Computed values

At the HSE06 level, monoclinic ordered Mg<sub>0.5</sub>Zn<sub>0.5</sub>S in #8 shows a formation enthalpy of -1.26 eV/atom.
At the PET-OMat-S (machine-learned potential) level, LaIrSb in P63/mmc shows a formation enthalpy of -0.82 eV/atom.